At the r2SCAN+rVV10 level, VBaRbS$_4$ (No. 11) shows an electron density of states mass of 3.5 m_e, an effective density of conduction states at 300 K of 1.7e+20 per cm³, a distance to the next conduction band of 0.05 eV, a hole mass of 1.6 m_e, a hole density of states mass of 3.6 m_e and an effective density of valence states at 300 K of 1.7e+20 per cm³. According to r2SCAN, Y$_2$MgCBi (No. 123) has a formation energy of -0.6 eV/atom. At the r2SCAN level, Ga$_3$ZnMg$_4$Ba$_2$ (No. 115) shows a plasma frequency of 3.97 eV, a rms Fermi velocity of 4.81 ×10⁵ m/s, a resistivity times mean free path of 16.7 ×10⁻¹⁶ Ω m², a lowest plasma frequency of 3.42 eV, a highest plasma frequency of 4.21 eV and a resistivity times mean free path along best axis of 14.5 ×10⁻¹⁶ Ω m². According to r2SCAN+rVV10, ordered CdBr$_{0.5}$Cl$_{1.5}$ (No. 6) has an electron mass within layers of 0.35 m_e, an electron density of states mass of 0.35 m_e, an effective density of conduction states at 300 K of 5.3e+18 per cm³, a distance to the next conduction band of 0.77 eV, a hole mass of 2.0 m_e and a hole mass within layers of 1.6 m_e. According to r2SCAN, Sn$_3$Pd$_5$Mn (No. 193) has a states at the Fermi level per eV per atom of its element (Mn 3d) of 0.21, a states at the Fermi level per eV per atom of its element (Pd 4d) of 0.19, a states at the Fermi level per eV per atom of its element (Sn 5s) of 0.048 and a states at the Fermi level per eV per atom of its element (Sn 5p) of 0.31. According to r2SCAN, RbInP2O7 (P21/c) has a hole mass (at 3° from the normal to the ab plane) of 3.3 m_e, a hole mass (along b) of 6.3 m_e and a hole mass (at 3° from a) of 16 m_e. At the r2SCAN level, La2CoCuZn (P21/m) shows a plasma frequency of 2.76 eV, a rms Fermi velocity of 3.05 ×10⁵ m/s, a resistivity times mean free path of 21.1 ×10⁻¹⁶ Ω m², a lowest plasma frequency of 2.13 eV, a highest plasma frequency of 3.22 eV and a resistivity times mean free path along best axis of 16.2 ×10⁻¹⁶ Ω m². According to r2SCAN, In$_3$Rh$_4$La$_2$ (No. 64) has a calculated band gap of 0.0 eV. According to r2SCAN+rVV10 shifted to the HSE06 gap, Sn2Cl3F (C2/m) has a refractive index at 589 nm (at 13° from c) of 2.13, a refractive index at 589 nm (at 38° from a) of 2.15 and a refractive index at 589 nm (along b) of 2.18. According to r2SCAN, Al$_2$Mn (No. 227) has a formation energy of -0.2 eV/atom. According to r2SCAN+rVV10, LaNaPo$_2$ (No. 166) has an electron effective mass of 0.51 m_e. According to r2SCAN, PtIrLaGe$_2$ (No. 129) has a mean Bader charge (La) of 1.65 e, a mean Bader charge (Ir) of -0.88 e, a mean Bader charge (Pt) of -1.32 e and a mean Bader charge (Ge) of 0.28 e. According to r2SCAN, SnNiMg (No. 216) has an interband ε2 (3 eV) of 7.2 and an interband ε2 (5 eV) of 5.8. At the r2SCAN+rVV10 level, La4AsP2O (Cmcm) shows a permittivity at 633 nm (ε1) of 9.5 and a permittivity at 633 nm (ε2) of 5.5. According to r2SCAN, KTl(SH)2 (I4/m) has a mean Bader charge (K) of 0.84 e, a mean Bader charge (Tl) of 0.58 e, a mean Bader charge (H) of -0.05 e and a mean Bader charge (S) of -0.66 e. According to r2SCAN, Pd$_3$MgSb (No. 10) has an electrons per atom (filled shells, Pd 4d) of 9.5, a band centre from the Fermi level (filled shells, Pd 4d) of -3.04 eV, an electrons per atom (filled shells, Sb 5s) of 1.6, a band centre from the Fermi level (filled shells, Sb 5s) of -9.97 eV, an electrons per atom (filled shells, Sb 5p) of 3.5 and a band centre from the Fermi level (filled shells, Sb 5p) of -3.80 eV. At the r2SCAN level, Zn$_2$Pt$_2$Ba (No. 139) shows a mean Bader charge (Ba) of 1.32 e, a mean Bader charge (Pt) of -1.07 e and a mean Bader charge (Zn) of 0.41 e. At the r2SCAN level, AuPt$_9$Ti$_2$ (No. 123) shows a permittivity at 633 nm (ε1) of -0.58 and a permittivity at 633 nm (ε2) of 37. At the r2SCAN+rVV10 level, Bi$_4$ScY$_2$Ca (No. 10) shows a states at the Fermi level of 0.32 per eV per atom. At the r2SCAN+rVV10 level, GeAtBr (No. 156) shows a hole mass (in the ab plane) of 1.2 m_e and a hole mass (along c) of 1.2 m_e. At the r2SCAN level, MgSnTeO6 (P321) shows a formation energy of -1.8 eV/atom. At the r2SCAN+rVV10 level, C8H9BrO2 (Pnma) shows a hole mass (along c) of 1.8 m_e, a hole mass (along a) of 2.7 m_e and a hole mass (along b) of 7.9 m_e. According to HSE06, Cu$_2$NbV$_3$P$_6$O$_{24}$ (No. 1) has a calculated band gap of 0.3 eV. At the r2SCAN+rVV10 level, SrMgBiF (P4/nmm) shows a distance to the next valence band of 0.00 eV.